| formula | symmetry | case | theory | remark | result |
|---|---|---|---|---|---|
| RbNaZnS2 | C2/c | - | r²SCAN | - | mean electron mass 0.28 m_e |
| Hf4RuRh3 | I4/mmm | (100) surface, 11.3 Å film | HSE06 | doubtful: it includes the strain energy of another functional's geometry | surface energy 1.65 J/m2 |
| trigonal Sn2Ga3PtY3 | P31m | neutral carbon interstitial, 27-atom supercell | HISS | - | density of states within about 0.4 eV of the Fermi level 0.326 states/eV per atom |
| triclinic In5Cu10B5Se18Br2 | P1 | far configuration | r2SCAN+rVV10 | - | interaction energy of the pair (negative for attraction) -0.718 eV |
| Al2B3N5 | Imm2 | - | r²SCAN | - | lattice constant a 2.758 Å; lattice constant b 13.71 Å; lattice constant c 4.001 Å |
| orthorhombic Ir7Co5 | Cmmm | - | AM05 | - | calculated band gap 0.00 eV |
| orthorhombic V2O5 | Pmmn | phosphorus on the oxygen site (2-fold site), with 10% phosphorus | PBEsol | - | net spin moment of the cell 1 μB; largest spin moment on one atom 0.377 μB |
| Sn2In3Mg | - | (010)-cut slab, about 14 Å thick, orientation given in the ordered crystal's axes, with gallium in place of the outermost tin | LDA | - | work function 4.34 eV |
| Ag2Al2S2TeSe | P1 | - | DD-PBE0 | - | calculated band gap 2.39 eV |
| Rh2PtAl | I-4m2 | In substituting for Al, 1 in 8 | r²SCAN | - | lattice constant a 3.876 Å; lattice constant c 7.587 Å; mean distance from the doped site to its 12 nearest neighbours 2.782 Å; change in volume per atom 1.293 % |
| YMnVSi2 | I-4m2 | (100) surface, 5.7 Å film | r²SCAN | doubtful | surface energy 2.03 J/m2 |
| tetragonal InCuAu(110) surface | I4mm | 9.6-Å-thick slab | MS-B86bl | doubtful: it includes the strain energy of another functional's geometry | surface energy 0.49 J/m2 |
| orthorhombic YBO2Se | Cmc21 | chlorine on the oxygen site (next to 2 B), 1-in-12 replacement | HSE06 | doubtful: it includes the strain energy of another functional's geometry | substitution energy 6.87 eV |
| Pd5Sc4Ca | - | (110)-cut slab, about 9 Å thick, orientation given in the ordered crystal's axes, with barium in place of the outermost calcium | HSE06 | - | calculated band gap 0.00 eV |
| tetragonal Pd2ScLa | P4/mmm | neutral lanthanum on the palladium site, 32-atom supercell, elemental reference states | optB88-vdW | doubtful: it includes the strain energy of another functional's geometry | defect formation energy 2.80 eV |
| cubic BiAgSrBa | F-43m | - | PET-OMat-S (machine-learned potential) | without LO-TO splitting | top optical phonon 93 cm-1 |
| monoclinic Sn3GeS3Se5 | Pm | tantalum on the tin site (next to 2 S and 4 Se), 1-in-6 replacement | r2SCAN+D3(BJ) | doubtful: the moment doesn't fit the electron count, so bands are partly filled on this k-mesh | calculated widest gap near the Fermi level 0.295 eV; calculated gap between filled and empty levels 0.000 eV |
| PtPd6Cu | Fm-3m | neutral Pd vacancy, 32-atom cell | r²SCAN | - | density of states within about 0.4 eV of the Fermi level 1.300 states/eV per atom |
| CuIn2AsS2 | I-4m2 | (100) surface, 6.1 Å film | rev-vdW-DF2 | doubtful: it includes the strain energy of another functional's geometry | surface energy 0.61 J/m2 |
| tetragonal PdCo3Fe4 | I4/mmm | - | PET-OMat-S (machine-learned potential) | - | volume 12.2 Å³/atom |
| trigonal ZrAl2PbO6(11-20) surface | P-3m1 | 3.4-Å-thick slab | MACE-MPA-0 (machine-learned potential) | - | surface energy 0.23 J/m2 |
| orthorhombic Ni2PtCo3Fe4(010) surface | Amm2 | 5.4-Å-thick slab | MACE-MPA-0 (machine-learned potential) | - | surface energy 2.26 J/m2 |
| hexagonal PtY3Mg3Si2(10-10) surface | P-62m | 6.2-Å-thick slab | LDA | - | density of states within about 0.2 eV of the Fermi level 0.450 states/eV per atom |
| Hf6GaBi2 | P-62m | (10-10) surface, 6.6 Å film | HSE12s | - | calculated band gap 0.00 eV |
| orthorhombic PtRu6Ta5(010) surface | Immm | 10.2-Å-thick slab | BEEF-vdW | - | work function 4.39 eV |
| monoclinic ordered InAs0.4Sb0.6(110) surface | C2/m | 7.8-Å-thick slab | PBEsol | - | distance between the film's outermost nuclei 7.271 Å; shortest distance between two atoms 2.601 Å |
| monoclinic ZrPbO3 | P21/c | - | MS-PBEl | doubtful: it includes the strain energy of another functional's geometry | energy of formation -2.40 eV/atom |
| hexagonal SnRh2Y | P63/mmc | neutral rhodium on the yttrium site, 32-atom supercell | r2SCAN+SOC | - | density of states within about 0.4 eV of the Fermi level 0.691 states/eV per atom |
| monoclinic SnY3Te2 | C2/c | iodine on the tellurium site (site 2 of 2), 1-in-12 replacement | optB88-vdW | - | density of states within about 0.4 eV of the Fermi level 0.373 states/eV per atom |
| monoclinic Pb2VTi5O | Cm | - | r²SCAN | - | energy of formation -0.71 eV/atom |
| orthorhombic Ga2Ca3Ge2 | Immm | neutral germanium monovacancy, 35-atom supercell | r²SCAN | - | density of states within about 0.4 eV of the Fermi level 0.324 states/eV per atom |
| orthorhombic Sn2HfSiO8 | Immm | - | r2SCAN+D3(BJ) | - | mean electron mass 0.33 m_e |